First-principles data

* ordered Ba₀.₅Sr₀.₅S (R3̄m): r²SCAN+rVV10 bulk modulus B0 50 GPa
* MoRu₄Ga₃ (I4/mmm): DFT (r2SCAN) bulk modulus B0 249 GPa
* BaAgAu₂Zn₂ (P3̄m1): DFT (r2SCAN) bulk modulus B0 66 GPa
* Cu₄Au₃ (Immm): DFT (r2SCAN) bulk modulus B0 159 GPa
* Sc₂CrVO₆ (R3): r²SCAN+U bulk modulus B0 203 GPa
* Na2Zn2TeO6 (C2/m): DFT (r2SCAN) bulk modulus B0 89 GPa
* pyrochlore thulium dititanate: DFT (r2SCAN) bulk modulus B0 212 GPa
* Ca2Zn3 (Immm): DFT (r2SCAN) bulk modulus B0 45 GPa